First-principles data

With PBEsol on HSE06 geometries, we obtain for the Os_{Ga} defect in hexagonal GaN (charge 0, spin 1/2, about Cs symmetry, nucleus: Os with 4 N at 1.98 to 2.07 Å, part of the defect and with the most spin) (remark: transition-metal guests' couplings missed their lab check; the orbital term is left out, and may be large; the isotropic part lacks core polarization) a ¹⁸⁹Os anisotropic hyperfine parameter b (A_∥ = a + 2b) of 84.6 MHz.